Formula	Symmetry	System	Method	Average volume per atom [Å³/atom]
Zn3Zr	P63/mmc	-	SevenNet-0 (machine-learned potential)	16.5
ScGaN2	P4/mmm	+4.5% biaxial strain in the (001) plane	PET-OMat-S (machine-learned potential)	11.5